Computed values

According to r2SCAN+rVV10, the etch step *Ru + *F → RuF(g) (the Ru is an adatom, and takes F from the terrace) on F-covered Ru(10-10) (1.1 F atoms per nm² on the terrace) (0.92 nm² cell) (remark: its electronic state is in doubt; r2SCAN+rVV10's magnetism here may be an artefact; the saddle may be that of another motion) has an interatomic Ru-F distance in the activated complex (bond made by the reaction) of 3.07 angstrom, an interatomic Ru-F distance in the activated complex (bond cleaved by the reaction) of 3.54 angstrom and a lower bound on the magnitude of the transition-state imaginary frequency of 59 cm-1.